First-principles data

compound	space group	case	method	remark	result
diamond cubic Si	Fd-3m	Sb on Si's site next to interstitial C, charge +2, spin 1/2, about Cs symmetry, nucleus: Si with 1 C at 1.82 Å, 2 Si at 2.33 Å and 1 Sb at 2.68 Å, 1.82 Å from the atom with the most spin	DD-PBE0 on HSE06 geometries	the isotropic part lacks core polarization	isotropic hyperfine constant a(²⁹Si) 26.5 MHz; axial spin-dipolar term b of the ²⁹Si A-tensor (A∥ = a$_{iso}$ + 2b) 0.12 MHz
amorphous InGaZnO_x (In/Ga/Zn molar ratio 1/1/4)	-	Zn atom (with a share of the trapped electrons; neighbours O at 1.94 and 2.06 Å; nearest metal Zn at 2.50 Å; 1.07 Å from the defect) at an O vacancy holding one H (charge -1; as H on metal; the missing O was bonded to 4 Zn; nearest metals Zn at 1.1 Å, Zn at 1.6 Å, Zn at 2.2 Å, Zn at 3.2 Å and Zn at 3.3 Å)	DFT (r2SCAN)	a learned potential made the glass; metals trap two of the electrons, and in HSE06 such forms are almost never as stable as charge +1; includes a lasting rearrangement of the glass	additional s electron count in the atom's sphere compared with its defect-free value 0.14
neutral Na atom interacting with a neutral Au atom in vacuum	-	lowest state found, referenced to the free atoms	scalar-relativistic LDA	not checked against measurements	interatomic potential at 1.2 Å 42.30 eV; interatomic potential at 1.3 Å 26.65 eV; interatomic potential at 1.4 Å 16.55 eV; interatomic potential at 1.5 Å 9.961 eV; interatomic potential at 1.6 Å 5.592 eV; interatomic potential at 1.8 Å 0.672 eV
bixbyite In2O3	Ia-3	interstitial F, charge 0, spin 1/2, about C1 symmetry, nucleus: In with 6 O at 2.11 to 2.24 Å, 4.64 Å from the atom with the most spin	r2SCAN on HSE06 geometries	the isotropic part lacks core polarization	isotropic hyperfine coupling constant a$_{iso}$ for ¹¹⁵In -29.8 MHz; ¹¹⁵In anisotropic HF coupling A$_{aniso}$ (A∥ = A$_{iso}$ + 2A_aniso) 1.67 MHz
amorphous-phase Ga$_2$O$_3$	-	O atom (bonded to 3 Ga; 2.67 Å from the defect) at an O vacancy holding two H (charge 0; as two H on metals; the missing O was bonded to 3 Ga; nearest metals Ga at 1.6 Å, Ga at 1.8 Å, Ga at 2.7 Å, Ga at 2.8 Å and Ga at 3.4 Å)	DFT (r2SCAN)	not checked against measurements; a learned potential made the glass; with the core hole its sign may differ	initial-state O 1s core-level binding energy shift relative to the O average in the defect-free film -0.11 eV; initial-state O 1s core-level binding energy shift relative to the same atom in the defect-free structure -0.33 eV
bare Cu(111) surface against a hydroxylated ZrO$_2$($\bar{1}$11) surface of the monoclinic phase, with 4.5 bridging OH per nm²	-	initial uptake of HfCl4 with no inhibitor, precursor supplied at 10 Pa	transition-state theory on optB88-vdW//r2SCAN+rVV10 (no better than guessing on published processes)	r2SCAN+rVV10 missed its lab check on sticking probabilities; first steps on ideal surfaces, not a film's selectivity; the limits are for a further step that takes 1 s or no time; this approach missed its lab check on selectivity; uptake on ZrO2 may be too high	lower bound on log10 of the ratio of uptake rates, Cu(111) to ZrO$_2$, at 150 °C -8.1; lower bound on log10 of the ratio of uptake rates, Cu(111) to ZrO$_2$, at 250 °C -9.6; lower bound on log10 of the ratio of uptake rates, Cu(111) to ZrO$_2$, at 350 °C -10.6; upper limit of log10(R_Cu(111)/R_ZrO$_2$) for uptake at 150 °C 0.0; upper limit of log10(R_Cu(111)/R_ZrO$_2$) for uptake at 250 °C 0.0; upper limit of log10(R_Cu(111)/R_ZrO$_2$) for uptake at 350 °C 0.0
magnesium interstitial in amorphous SiO$_2$	-	charge +1 e, most stable site in each amorphous cell, cell-averaged	DFT (r2SCAN)	a learned potential made the glass	net atomic charge of Mg from Bader analysis 1.77 e; net spin moment 1 μ_B
bare Ru(0001)	-	reaction Hf(NMe2)4 → C8H23HfN4* + H* (by C-H scission; Hf(NMe2)4 = tetrakis(dimethylamido)hafnium) at a full inhibitor layer of pivalic acid (bound by tBuCOOH → C5H9O2* + ½ H2; 3.8 per nm²), 1.57 nm² cell	optB88-vdW//r2SCAN+rVV10	not checked against measurements	TS energy relative to separated reactants 0.74 eV; barrier height measured from the adsorbed state 1.61 eV; TS energy on the inhibited surface relative to that on the uninhibited surface, each at its best site 3.46 eV; reaction energy to the adsorbed products, relative to the separated reactants 0.19 eV
reaction Mo(C6H6)* → Mo(cyclo[CCHCHCHCHCH])* + H* on Si-terminated tetragonal MoSi2(112) precovered with 9.7 Si per nm²	-	surface cell area 1.24 nm²	rev-vdW-DF2	the layer has a lower arrangement that the search missed; the barrier may be far too high, as the path may not begin at the reactant's lowest pose; the surface itself rearranges; counts from the reactant's rearranged layer; the top may be too high, as its layer is in a higher form than the reactant's; the barrier may be too low, as DFT didn't follow the whole path	d(C–H) at the transition state for the bond being cleaved 1.67 angstrom; TS imaginary mode frequency with a frozen slab (absolute value) 728 1/cm; q$_{Bader}$(ads) at the TS -0.02 e; zero-point vibrational energy correction to the forward reaction barrier -0.18 eV
bixbyite Sc$_2$O$_3$	-	$\mathrm{W_{Sc}}$ defect, substitutional site 8a, coordination number 6 with O ligands, mean bond length at the site 2.12 Å	r2SCAN with HSE06 band edges	-	ZPL energy for electron capture by the +3 charge state 3.10 eV; lattice reorganization energy λ (e⁻ capture, initial q = +3) 1.03 eV; mean energy of the phonons coupled to electron capture by a center of charge +3 87 meV; lower bound on the Huang–Rhys factor S for electron capture in charge state +3 11.9; classical NMP barrier (e⁻ capture, initial charge state +3) 1.03 eV; luminescence band width at 300 K for capture of an electron by the defect with charge +3 0.73 eV
bare RuAl(110)	-	surface Ru atom (bonded to 6 Al and 4 Ru, and to In of the adsorbate; level with the adsorbate-free surface's top heavy atom; one of 2 alike) beside reacted InMe3 (split into CH3In (on Al and Ru) and 2 × CH3 (on Al and Ru)), coverage 1.00 per nm²	r2SCAN on r2SCAN+rVV10 geometries	other products may be lower	Bader atomic charge q(Ru) in the electronic ground state -1.88 e; final-state partial charge on Ru from Bader analysis, including the charge of the core hole -1.70 e; peak-to-peak variation of the initial-state ruthenium 3d5/2 shift among like atoms 0.08 eV
Al$_3$Ti	I4/mmm	N bound to the Ti vacancy, N adjacent to 4 Al and 1 Ti	RPBE on rescaled r2SCAN geometries	not checked against measurements	binding energy of interstitial nitrogen to the vacancy excluding ZPE (positive for attraction) 0.11 eV; vacancy trap binding energy for the nitrogen interstitial (attraction positive, r2SCAN ZPVE included) 0.12 eV
pristine C54-TiSi$_2$(001)	-	reaction Hf(NMe2)4 → C8H23HfN4* + H* (by C-H scission; Hf(NMe2)4 = tetrakis(dimethylamido)hafnium) at a full inhibitor layer of butanal (bound by butanal → C4H7O* + H*; 3.8 per nm²), 1.57 nm² supercell	rev-vdW-DF2//r2SCAN+rVV10	not checked against measurements; an unconfirmed saddle; the inhibitors move aside, over an unknown barrier; the slab has a lower form	TS energy relative to separated reactants 0.16 eV; barrier height measured from the adsorbed state 1.04 eV; TS energy on the inhibited surface relative to that on the uninhibited surface, each at its best site 2.41 eV
AlN with dual cation substitution by Ca (4.17%) and V (2.08%) in the layered-hexagonal (h-BN-type) phase, layers held planar	-	0 GPa, Al$_{45}$Ca$_2$VN$_{48}$ quasirandom supercell, single configuration	r2SCAN+rVV10	-	effective coordination number of aluminum 4.6; mean bond length around Al 1.950 angstrom; effective coordination number of calcium 5.0; mean bond length around Ca 2.199 angstrom; effective coordination number of vanadium 4.4; mean bond length around V 1.883 angstrom
gas-phase dissociative ionization e⁻ + Mg(EtCp) → Mg + EtCp⁺ + 2 e⁻	-	-	ωB97M-V//ωB97X-D3(BJ)	not checked against measurements; unsure, as CCSD(T) disagrees; a ground state's spin is unsure	thermochemical threshold E$_{th}$(0 K) 9.53 eV
gas-phase reaction Te(OiPr)2 + H2O → Te(OH)(OiPr) + iPrOH	-	-	ωB97M-V//PBE0-D3(BJ)	not checked against measurements	enthalpy of reaction at 298 K 12.9 kJ mol⁻¹; Gibbs free energy change of the reaction at 298 K and 1 bar 0.0 kJ mol⁻¹; Gibbs free energy change of the reaction at 500 K and 1 bar -10 kJ mol⁻¹; Gibbs free energy change of the reaction at 700 K and 1 bar -20 kJ mol⁻¹